{"compound": "(0001)-oriented wurtzite-type Zn0.67Mg0.33O between Zr-terminated ZrB2(0001) electrodes at zero bias", "system": "8 cation planes thick, ordered alloy with zigzag chains of the rarer cation, AlB2-type ZrB2 strained to fit the film, single domain", "method": "RPBE on r2SCAN+rVV10 geometries", "remark": "the same calculation in HSE06 missed its lab check; an interface reacted; sensitive to the k-mesh; carriers spilled into the film in r2SCAN+rVV10, so barriers and fields reflect a pinned band edge, not the interface", "electron barrier (interface that the polarization points away from) [eV]": -0.81, "electron barrier (interface that the polarization points toward) [eV]": 0.03, "hole barrier (interface that the polarization points away from) [eV]": 2.61, "hole barrier (interface that the polarization points toward) [eV]": 1.78}
{"compound": "a shorted capacitor of polar (Pca21) Hf0.5Zr0.5O2 (001) between RuAl(110) electrodes", "system": "8 cation planes thick, ordered alloy, CsCl-type RuAl strained to fit the film, abrupt single-domain model, polarization counted from cubic fluorite, with 1/2 H added for each outermost cation at its top interface, polarized away from the top interface", "method": "PBEsol with a finer k-mesh on r2SCAN+rVV10 geometries", "remark": "the same calculation in HSE06 missed its lab check", "electron barrier (interface that the polarization points away from) [eV]": 1.27, "electron barrier (interface that the polarization points toward) [eV]": 1.47, "hole barrier (interface that the polarization points away from) [eV]": 2.78, "hole barrier (interface that the polarization points toward) [eV]": 2.58}
{"compound": "a shorted capacitor of polar (Pca21) Hf0.5Zr0.5O2 (001) on Ti-ended TiN(111) and under Al(111)", "system": "8 cation planes thick, ordered alloy, rock-salt TiN and fcc Al strained to fit the film, abrupt single-domain model, polarization counted from cubic fluorite, polarized toward the top interface", "method": "LDA on r2SCAN+rVV10 geometries", "remark": "the same calculation in HSE06 missed its lab check; the top electrode is strained by up to 6.9%; an electrode reconstructed", "electron barrier (interface that the polarization points away from) [eV]": 0.83, "electron barrier (interface that the polarization points toward) [eV]": 1.44, "hole barrier (interface that the polarization points away from) [eV]": 3.17, "hole barrier (interface that the polarization points toward) [eV]": 2.56}
{"compound": "w-Al0.67Sc0.33N(0001) capacitor (Mo(110) electrodes, shorted, V = 0)", "system": "8 cation planes thick, ordered alloy with zigzag chains of the rarer cation, bcc Mo strained to fit the film, abrupt single-domain model, with 1/3 N removed for each outermost cation at its top interface, polarized toward the top interface", "method": "TASK on r2SCAN+rVV10 geometries", "remark": "the same calculation in HSE06 missed its lab check", "electron barrier (interface that the polarization points away from) [eV]": 1.41, "electron barrier (interface that the polarization points toward) [eV]": 1.33, "hole barrier (interface that the polarization points away from) [eV]": 2.54, "hole barrier (interface that the polarization points toward) [eV]": 2.62}
{"compound": "tetragonal P4mm PbTiO3(001) ferroelectric capacitor with Au(001) electrodes under short-circuit boundary conditions", "system": "film thickness 17 cation layers, ending in PbO, Au (fcc) electrodes matched to the film's in-plane lattice, ideal abrupt monodomain model", "method": "LDA on r2SCAN+rVV10 geometries", "remark": "the same calculation in HSE06 missed its lab check; the electrode is strained by up to 5.7%; a band edge may be pinned at the Fermi level", "electron barrier (interface that the polarization points away from) [eV]": 1.26, "electron barrier (interface that the polarization points toward) [eV]": 0.25, "hole barrier (interface that the polarization points away from) [eV]": 0.31, "hole barrier (interface that the polarization points toward) [eV]": 1.33}
{"compound": "shorted metal-ferroelectric-metal structure of Pca2_1 Hf0.5Zr0.5O2(001) with Mo(110) as top and bottom electrodes", "system": "8 cation planes thick, ordered alloy, bcc Mo strained to fit the film, abrupt single-domain model, polarization counted from cubic fluorite, with Mo in place of all the outermost cations and 1 O added for each outermost cation at its top interface, polarized toward the top interface", "method": "HSE06 band edges on the r2SCAN+rVV10 line-up", "remark": "this method missed its lab check", "electron barrier (interface that the polarization points away from) [eV]": 2.07, "electron barrier (interface that the polarization points toward) [eV]": 2.78, "hole barrier (interface that the polarization points away from) [eV]": 3.72, "hole barrier (interface that the polarization points toward) [eV]": 3.01}
{"compound": "tetragonal P4mm PbTiO3(001) ferroelectric capacitor with Cu(001) electrodes under short-circuit boundary conditions", "system": "film thickness 17 cation layers, ending in TiO2, Cu (fcc) electrodes matched to the film's in-plane lattice, ideal abrupt monodomain model", "method": "r2SCAN+rVV10", "remark": "the same calculation in HSE06 missed its lab check; the electrode is strained by up to 8.7%; carriers spilled into the film in r2SCAN+rVV10, so barriers and fields reflect a pinned band edge, not the interface", "electron barrier (interface that the polarization points away from) [eV]": 0.56, "electron barrier (interface that the polarization points toward) [eV]": -0.48, "hole barrier (interface that the polarization points away from) [eV]": 1.40, "hole barrier (interface that the polarization points toward) [eV]": 2.44}
{"compound": "zero-bias (short-circuit) capacitor with Ni(001) contacts on both faces of a P42/nmc Hf0.5Zr0.5O2(100) layer", "system": "8 cation planes thick, ordered alloy, clamped to the polar phase's lattice, pseudocubic indices, fourfold axis in the plane along the polar phase's long axis, fcc Ni strained to fit the film, abrupt single-domain model", "method": "PBEsol on r2SCAN+rVV10 geometries", "remark": "the same calculation in HSE06 missed its lab check", "electron barrier (mean of both interfaces) [eV]": 1.05, "hole barrier (mean of both interfaces) [eV]": 3.21}